Simulation summary

Formula, Symmetry, Case, Method, Remark, Result, expt.
Mg2 Pb3 S3 Se2, "Cm, no. 8", "neutral V_S (site 1 of 3), 30-atom cell, from the pure elements", MS2, doubtful: it includes the strain energy of another functional's geometry, defect formation energy 2.79 eV, -
Hf2 S10 Sn1 Ti2, "C2/m, no. 12", "atomically thin sheet, 2 layers", HSE06+D3(BJ), -, theoretical band gap 1.44 eV, -
F5 Mg1 Ni1, "C2/c, no. 15", "neutral Mg_Ni, 28-atom cell, from the pure elements", r2SCAN, not the ground state, defect formation energy -3.86 eV, -
Al4 Si1 Sr2 Zn3, "P-4m2, no. 115", "neutral Si_i, 30-atom cell", HSE06, -, density of states N(E) averaged over approximately EF ± 0.4 eV 0.266 states/eV per atom, -
wurtzite ZnTe, -, "Bi_Zn, 1 in 18", r2SCAN, -, total magnetization of the cell 0.979 μB; largest atomic spin magnetic moment 0.291 μB, -
rock-salt CdS, -, "Sc_Cd, 1 in 16", HSE06, doubtful: it includes the strain energy of another functional's geometry, substitution energy -3.19 eV, -
I4 Li1 Sc1, "C2/m, no. 12", "atomically thin sheet, 1 layer", LDA, doubtful: it includes the strain energy of another functional's geometry, ΔEf -1.54 eV/atom, -
Sn1 Ti1 Zr1, "P31m, no. 157", "neutral Ti_Zr, 27-atom cell", MVS, -, density of states N(E) averaged over approximately EF ± 0.4 eV 0.643 states/eV per atom, -
Heusler CeCu2In, -, "(110)-oriented surface, 4.7 Å film", r2SCAN, -, theoretical band gap 0.00 eV, "bulk CeCu2In (cubic Heusler type, Fm-3m): band gap = 0 eV (a metal, no gap)"
ordered Al1.5Ga2.5C3, "Pm, no. 6", -, PET-OMat-S (machine-learned potential), -, VRH shear modulus G 96.55 GPa; Hill-averaged Young's modulus 235.8 GPa; Γ-point frequency of the computational cell's topmost phonon branch 712.2 cm^-1; alloy formation enthalpy from the R-3m parent compounds Al4C3 and Ga4C3 11.56 meV/atom; ν (Hill average) 0.221; longitudinal sound velocity vl (polycrystalline) 7.451 km s⁻¹, -
Ge1 Sn1 Te3, "P-31m, no. 162", "atomically thin sheet, 1 layer", r2SCAN+rVV10, -, theoretical band gap 0.00 eV, -
Cu3InSe4, I-42m, "(100) surface, 14.0 Å film", r2SCAN+D4, -, density of states N(E) averaged over approximately EF ± 0.2 eV 0.626 states/eV per atom, -
Cr3Rh4, I4/mmm, "(100) surface, 3.9 Å film", PBEsol, -, electron work function 4.50 eV, -
CsO, Cmce, "(110) surface, 13.3 Å film", PBEsol, -, surface energy per unit area 0.22 J/m^2, -
Mg1 O3 Sn1, "R3c, no. 161", "(11-20)-oriented surface, 7.9 Å film", HSE06, -, theoretical band gap 2.78 eV, "Mg1 O3 Sn1 (phase not stated): optical gap = 3.38 eV (film, direct allowed, spray-deposited from 1:1 Mg:Sn solution, annealed at 500 C, Tauc plot)"
CuZnAs, P-3m1, "(0001) surface, 14.4 Å film", HSE06, doubtful: it includes the strain energy of another functional's geometry, surface energy per unit area 0.62 J/m^2, -
Mo2 Se8 Ta1 W1, "Cm, no. 8", "Nb_Mo (site 1 of 2), 1 in 4", PET-OMAD-S (machine-learned potential), doubtful: it includes the strain energy of another functional's geometry, substitution energy -0.66 eV, -
In5Sn6, C2/m, -, SOGGA, doubtful: it includes the strain energy of another functional's geometry, ΔEf 0.00 eV/atom, -
hexagonal CdTe, -, "(10-10)-oriented surface, 7.9 Å film", LDA, doubtful: it includes the strain energy of another functional's geometry, surface energy per unit area 0.29 J/m^2, -
Pb3 S4 Sn1, "P-1, no. 2", "neutral Pb_Sn, 32-atom cell", optB88-vdW, -, theoretical largest Eg near the Fermi energy 0.221 eV; theoretical HOMO-LUMO gap 0.221 eV, -
Hf3Ti3Ge2Si, P31m, "neutral Ti vacancy, 27-atom cell", r2SCAN+SOC, -, density of states N(E) averaged over approximately EF ± 0.4 eV 0.718 states/eV per atom, -
O8 Ti3 W1, "P2/m, no. 10", "neutral V_Ti (site 2 of 2), 24-atom cell, from the pure elements", vdW-DF2, doubtful: it includes the strain energy of another functional's geometry, defect formation energy 6.89 eV, -
Bi2 Mg1 Te4, "R-3m, no. 166", "atomically thin sheet, 1 layer", rVV10, -, conduction-band effective mass 0.10 m_0, -
La1 Pd1 Si1 Zn2, "Imm2, no. 44", -, PBEsol, -, bulk modulus K 103 GPa, -